Crystal; Space group; System; Method; Theoretical bandgap [eV]; experimental value
SrO2; C2/c; +2.25% shear strain between [010] and [001]; DFT-PBEsol; 2.89; -
Mg4ZnS5; R3m; +0.75% uniaxial strain along [11-20]; GW (G0W0 from r2SCAN); 4.43; -
Sr₂SH₂; I4/mmm; -; SCAN0; 4.65; -
IrPtCuAl₃; Cmmm; -; SG4; 0.00; -
CoCr₂SnO₆; R3; lattice fixed to that of MnCr₂SnO₆; PBEsol+DMFT; 2.76; -
ZrWS₃Se; Pm; ε = +4.5% along [001], all other strain components zero; TM; 0.00; -
UCuSn; P63/mmc; +1% biaxial strain in the (0001) plane; PBEsol+SOC; 0.00; unstrained UCuSn (CaIn2 type, P63/mmc): band gap 0 eV (a metal, no gap)
ordered Ge₀.₇₅Si₀.₂₅C; P6̄m2; uniaxial [112̄0] strain of -2%; evGW@r2SCAN; 2.31; -
NbMoS₄; R3m; sheared by +1.5% between the [112̄0] and [11̄00] axes; HSE06+D3(BJ); 0.00; -
ScGaAl2O6; P-3m1; -1.5% uniaxial strain along [0001]; PBE0; 5.97; -
BaGa₂Te₄; Cccm; lattice fixed to that of SrGa₂Te₄; HSE06@PBE; 1.10; -
Ti₈Pb; I4/mmm; -; PBEsol+DMFT; 0.00; -